Computed values

B3LYP-D4/C-PCM run on second transition state in the aqueous cleavage of the Ga-As bond of Ga(OH)2(H2O)-AsH2 (a cluster model of GaAs) by acetic acid, 3 further explicit waters, etchant at 1 mol/L, a path on which the metal first binds the new group; at this point: H transfer finished: Ga-As distance (bond to the leaving group) = 2.434 Å, magnitude of the imaginary frequency = 955 cm-1